DFT results

wurtzite GaN alloyed with Sc at 8.33% of the cation sites ((0001) film, εxx = εyy = +2%, single SQS cell (Ga₄₄Sc₄N₄₈)) was studied in GGA-PBEsol (remark: not checked against measurements), where its thickness coupling coefficient kt² equals 5.0 %.